According to r2SCAN, interstitial O near the interface of HfO2 on Si(001) (0.7 Å into the Si from interface 1, the upper (001) face of Si against HfO2, bonded to 2 Si at charge 0, bonded to 1 Hf + 2 Si at charge -2) (remark: one site in one model; one charge is only metastable; the same calculation in HSE06 missed its lab check) has a transition level above valence band of Si (0/-2) of 1.20 eV.
At the r2SCAN+rVV10 level, one N2 molecule in BSG dielectric containing four boron atoms per 15 silicon atoms (represented by Si30B8O72) (at one cell's bottleneck, in a ring of 6 Si, 2 B and 8 O atoms, centred 2.04 Å from the nearest atom of the undisturbed glass, closest contact N to O 2.47 Å) (remark: the glass is a bond-switching model) shows a length of the hop over the barrier of 10.5 Å, a largest net move of an atom of the glass in the hop over the barrier of 0.0 Å, a barrier of that single hop from its shallower side (at coarser settings) of 1.32 eV and a barrier of that single hop from its deeper side (at coarser settings) of 1.32 eV.
According to transition-state theory on rev-vdW-DF2//r2SCAN+rVV10, the reaction C2H5* → H* + C2H4(g) (β-hydride elimination; the group's β H atom goes to a surface Sb atom that is three or more bonds from its site) at two bonded surface atoms (Ga-C2H5 and bare Sb) on otherwise clean GaSb(110) (1.58 nm² cell) (remark: not checked against measurements; the products lie above the transition state) has a log10 of the rate constant of crossing the barrier in s⁻¹ (400 °C) of -0.5, a log10 of the rate constant of crossing the barrier in s⁻¹ (550 °C) of 1.9 and a log10 of the rate constant of crossing the barrier in s⁻¹ (700 °C) of 3.6.
According to RPBE, an individual O atom on the (100) surface of Rh (remark: the same calculation in r2SCAN+rVV10 missed its lab check on barriers) has a hopping diffusion barrier in the easiest direction of 0.077 eV.